BaTlAs (barium thallium arsenide) in P3m1 / DFT (LDA) / hole mass (harmonic mean over directions) 0.266 m_e
Li5NBr2 in Immm, neutral Br interstitial, 40-atom cell, from the pure elements / DFT (r2SCAN) / defect formation energy 0.2 eV
Ni5Co3Cu3 intermetallic in Cm / EAM (force field) / volume 11 Å³ per atom
Cs2SrCdAs2 (cesium strontium cadmium arsenide) in P-4m2 / PET-OMAD-S+D3(BJ) (machine-learned potential) / volume 32 Å³ per atom
Pt4PdCu7 intermetallic in P-3m1 / HSE12s / density of states within about 0.4 eV of the Fermi level 0.281 states/eV per atom / shear modulus (Hill average) 65.91 GPa / Young's modulus (Hill average) 175.3 GPa / elastic constant C11 305.5 GPa / elastic constant C12 111.5 GPa / elastic constant C13 113.1 GPa
Ta4MoCr in P4/mmm, (110) surface, 8.9 Å film / DFT (r2SCAN) / surface energy 2.7 J/m²
MgCu6Al intermetallic in P-6m2 / mBEEF / density of states within about 0.4 eV of the Fermi level 0.283 states/eV per atom
AgAlTe2 in I-42d, Ti substituting for Al, 1 in 8 / DFT (PBEsol) / net spin moment of the cell 1 μB / largest spin moment on one atom 0.856 μB